Ir₅Rh₂Mn in I4/mmm; r2SCAN; real part of the dielectric function at 633 nm -23; imaginary part of the relative permittivity at 633 nm 41
Sm₃RbF₁₀ in Fm3̄m; r2SCAN (remark: 4f levels left out); linear pressure coefficient of E_g -11.7 meV/GPa; calculated bandgap volume deformation potential α_V 1.05 eV; calculated derivative of the smallest direct gap with respect to ln V 1.05 eV; bulk modulus (K) 89.8 GPa